DFT results

Pb₃SSeTe in #156 by GLLB-SC -> theoretical energy gap 0.84 eV